Simulation summary

When In2B3AsSb4 in R3m, #160 is calculated with HISS+SOC, the computed band gap is 0.00 eV.
We ran HISS on Zn4RhIrSr2 in Amm2, #38 (+1.12% [001]/[100] shear strain) and found that its computed band gap is 0.00 eV.
When GaInCu2S4 in I-42m, #121 is calculated with HSE, the computed band gap is 1.47 eV.
When Zr3PtS6Se2 in R-3m, #166 (-1.6% uniaxial strain parallel to [0001]) is calculated with LDA (remark: doubtful: the gap is so narrow that the bands may be crossed or inverted), the computed band gap is 0.04 eV.
When Al4IrCaSi2 in P4/mmm, #123 is calculated with optB88-vdW, the computed band gap is 0.00 eV.
When Al3Ru in P63/mmc, #194 is calculated with OFR2, the computed band gap is 0.00 eV.
When Cd2ScPd3 in P4/mmm (on the lattice of Mg2ScPd3) is calculated with r²SCAN, the computed band gap is 0.00 eV.
When C8H7ClO2Ru in P-1, #2 ((001)-plane biaxial strain: +3%) is calculated with optB88-vdW, the computed band gap is 2.65 eV.